[DFT (LDA)] single CuInP₂S₆-type layer of AgLaP₂S₆, antipolar arrangement with alternate cell rows inverted, constrained to the polar-phase lattice (remark: not checked against measurements): energy difference ΔE vs. the polar structure = 18 meV per 10-atom cell
[DFT (LDA)] single CuInP₂S₆-type layer of CuSbP₂S₆, antipolar arrangement with alternate cell rows inverted, constrained to the polar-phase lattice (remark: not checked against measurements): energy difference ΔE vs. the polar structure = -70.6 meV per 10-atom cell